Simulation summary

hexagonal Sr2NiPd in P6_3/mmc
functional: HSE06
calculated band gap: 0.00 eV

rhombohedral Sc4AuAg2Cd in R-3m
functional: HSE06
calculated band gap: 0.00 eV

CaSbO3 in C2/m
functional: HSE06
calculated band gap: 2.20 eV

triclinic C18H12BrN3O3 in P-1
functional: DD-PBE0+SOC
calculated band gap: 4.25 eV

Li2TiCl6 in P-31m, on the lattice of Li2TiBr6
functional: rev-vdW-DF2
calculated band gap: 2.10 eV

orthorhombic RbKNb2O6 in Amm2
functional: HSE06
calculated band gap: 3.77 eV

cubic Cs2AgBiBr6 in Fm-3m, at 3 GPa
functional: PBE0@PBE
calculated band gap: 2.54 eV
expt.: Cs2AgBiBr6 (double perovskite, Fm-3m) at ambient pressure: band gap 1.95 eV

rhombohedral SnBi2ZrO6 in R3, +3% shear strain between [0001] and [1-100]
functional: HSE06
calculated band gap: 2.60 eV

tetragonal BaYCo2O5 in P4/mmm, spins ferromagnetic
functional: MGGAC
calculated band gap: 0.00 eV

triclinic ZnInAlSeTe3 in P1
functional: HSE06
calculated band gap: 1.91 eV

monoclinic Y4AsC2Se in P2/m
functional: HSE06
calculated band gap: 0.00 eV

tetragonal Cu2GePbP4 in I-4
functional: HSE06
calculated band gap: 0.00 eV